First-principles data

[r²SCAN+SOC] YScPdZn in Amm2, no. 38: formation energy from the elements = -0.61 eV atom⁻¹
[r²SCAN] LaAgPt₂In₂ in Cccm, no. 66: min. optical phonon freq. at Γ (imag. as negative) = -59.42 cm⁻¹
[r²SCAN] Hf3NbN4 in P-6m2: formation energy from the elements = -1.69 eV atom⁻¹
[PBEsol] perovskite YRuO₃, +2.4% biaxial strain in the (010) plane, other dimensions held: min. optical phonon freq. at Γ (imag. as negative) = 74.91 cm⁻¹
[r²SCAN] LiAcPH in P4/nmm, no. 129: cell volume per atom = 18.5 Å^3/atom
[r²SCAN] LaAlGe₂ in P3̄m1, no. 164: phonon-induced electrical resistivity parallel to the basal plane at room temperature = 73.44 μΩ cm, phonon contribution to the c-axis resistivity at room temperature = 489.5 μΩ cm, electron-phonon coupling strength λ = 1.047, mean free path of electrons at room temperature = 2.777 nm
[HSE06] LaInSe₂ in R3m, no. 160: calculated energy band gap = 1.72 eV
[AM05] Cu₂HgPbSe₂Te₂ in Fmm2, no. 42: calculated energy band gap = 0.00 eV
[optB88-vdW] HfZr₂C in C2/c, no. 15 (remark: doubtful: it includes the strain energy of another functional's geometry): formation energy from the elements = -0.46 eV atom⁻¹
[PBEsol] CaLaPdZn₂ in Imm2, no. 44: density of electronic states g(E) within roughly 0.2 eV on either side of the Fermi level = 0.667 states/eV per atom, Voigt–Reuss–Hill shear modulus = 24.83 GPa, E_VRH = 65.70 GPa, Poisson's ratio (Hill) = 0.323, aggregate compressional wave velocity VP = 3.862 km/s, transverse wave speed cT in a polycrystalline solid = 1.974 km/s
[OFR2] V₂WTa₂ in R3̄m, no. 166: calculated energy band gap = 0.00 eV
[WC] GaAl2BP4 in Pmm2: calculated energy band gap = 0.78 eV
[HISS] Ca₃Al in P4/mmm, no. 123, on the lattice of Ca3Mg (remark: doubtful): density of electronic states g(E) within roughly 0.2 eV on either side of the Fermi level = 1.001 states/eV per atom
[PET-OMAD-S (machine-learned potential)] HgCuSe₂ in P3m1, no. 156 (remark: without LO-TO splitting): highest Γ-point phonon frequency = 202 cm⁻¹
[PBEsol] InFeB₂O₆ in R3̄, no. 148, +2% uniaxial strain along [11-20], other dimensions held (remark: not the ground state; without LO-TO splitting): highest Γ-point phonon frequency = 1190 cm⁻¹
[M08-HX] GaB₂N₂P in I4̄m2, no. 119, at 6 GPa: calculated energy band gap = 4.44 eV
[PET-MAD-S 1.6 (machine-learned potential)] HgGaAsS in R3m, no. 160 (remark: without LO-TO splitting): highest Γ-point phonon frequency = 314 cm⁻¹
[PBEsol+DMFT] TiIrPtCo in Pmmm, no. 47: largest screened d-shell local moment in the paramagnetic phase = 0.373 μ_B, maximum equal-time d-shell moment = 1.575 μ_B, quasiparticle mass enhancement = 1.413
[WC] Sr₂AuP in Fm3̄m, no. 225: directionally averaged hole effective mass (harmonic mean) = 0.168 mₑ
[PBEsol] LiAg2Si in Fm-3m: cell volume per atom = 14.7 Å^3/atom
[rVV10] CrAu₃ in Pm3̄m, no. 221: density of electronic states g(E) within roughly 0.2 eV on either side of the Fermi level = 0.461 states/eV per atom, mean Fermi speed = 5.146 10⁵ m/s, spin polarization near the Fermi level = 5.72 %, largest atomic spin magnetic moment = 3.942 μ_B
[MS1] ScFeGa₅ in P4/mmm, no. 123: cell volume per atom = 15.8 Å^3/atom
[HSE06] AlGa₃SnAs₂Se in Cm, no. 8: calculated density = 4.851 g/cm³, mean NN distance = 2.500 angstrom, a-axis length = 8.238 angstrom, lattice parameter b = 8.233 angstrom, lattice constant c = 7.165 angstrom, lattice angle β of the conventional cell = 124.7 deg
[SOGGA] kesterite Ag₂ZnSnTe₄, +0.75% biaxial strain in the (001) plane: E_strained − E_unstrained = 0.475 meV per atom, half-trace of the in-plane stress tensor (compression negative) = 0.342 GPa